[DFT-PBEsol] NaHNb2O6 (space group R3, no. 146): formation energy per atom = -2.2 eV per atom
[PBE+U] Gd2Ni5Si4 (space group C2/m): formation energy per atom = -0.7 eV per atom
[DFT-PBE] VTaSi4 (space group Amm2, no. 38): formation energy per atom = -0.3 eV per atom
[DFT-PBEsol] Li2ZrMoO6 (space group R3, no. 146): formation energy per atom = -2.5 eV per atom